Calculated properties

Within LDA, rock-salt TaC is found to have a N(E) within ~0.2 eV of E_F of 0.316 states/eV per atom and an average Fermi velocity of 9.486 10⁵ m/s.
Within r2SCAN, Ni3Cu3Sn2 (No. 160) (under 3 GPa) is found to have a N(E) within ~0.2 eV of E_F of 0.425 states/eV per atom.
BeAl (No. 187) (under 8 GPa) was studied in PBE, where its N(E) within ~0.2 eV of E_F equals 0.387 states/eV per atom and its average Fermi velocity equals 11.49 10⁵ m/s.
PtCdGa4Bi4 (No. 21) (under 4.5 GPa) was studied in LDA, where its N(E) within ~0.2 eV of E_F equals 0.451 states/eV per atom.
Within LDA, HfTa2ZrSi4 (No. 25) is found to have a N(E) within ~0.2 eV of E_F of 0.442 states/eV per atom.
CoNiSn2 (No. 25) was studied in r2SCAN, where its N(E) within ~0.2 eV of E_F equals 0.358 states/eV per atom, its average Fermi velocity equals 3.887 10⁵ m/s, its spin polarization near the Fermi level equals -1.33 % and its max. atomic spin moment m_s equals 1.290 Bohr magnetons.
C15 CaAl2 (No. 227) (under 1 GPa) was studied in PBEsol, where its N(E) within ~0.2 eV of E_F equals 0.468 states/eV per atom and its melting temperature equals 1518 K. Experiment gives CaAl2 (C15, Fd-3m) at ambient pressure a melting point of 1079 °C.
Within PBE+SOC, Nb4VC2N3 (No. 187) is found to have a N(E) within ~0.2 eV of E_F of 0.487 states/eV per atom.
Mg2Co3Pd3C2 (No. 115) was studied in PBEsol, where its N(E) within ~0.2 eV of E_F equals 0.567 states/eV per atom.
Ni2ZnGe (No. 225) was studied in revPBE, where its N(E) within ~0.2 eV of E_F equals 0.546 states/eV per atom and its average Fermi velocity equals 5.702 10⁵ m/s.
In5PSb4 (No. 160) was studied in PBE+D3(BJ) (remark: doubtful), where its N(E) within ~0.2 eV of E_F equals 0.047 states/eV per atom.
Within r2SCAN, RbLi2CuS2 (No. 187) (remark: doubtful) is found to have a N(E) within ~0.2 eV of E_F of 0.016 states/eV per atom.